## monoclinic Mg₆InGa₃ [P2₁/m, monoclinic]
r²SCAN results
shear modulus μ: 21 GPa
elastic modulus (E): 55 GPa

## rhombohedral Zr₂NiAl₃ [R3̄m, rhombohedral], (101̄1) slab
r²SCAN results
surface energy σ: 1.88 J m-2